1. Hg2SiTe4 [I-42m]: MACE-MPA-0 (machine-learned potential) atomic volume 36.1 Å^3/atom
2. Ni12AlP3 [P4/mmm], +1.6% equibiaxial strain in (100): HSE06 atomic volume 10.5 Å^3/atom
3. Ga3PAsSb [P3m1]: PBEsol atomic volume 23.7 Å^3/atom
4. MoRu2Al6 [Fmmm]: PBEsol atomic volume 14.2 Å^3/atom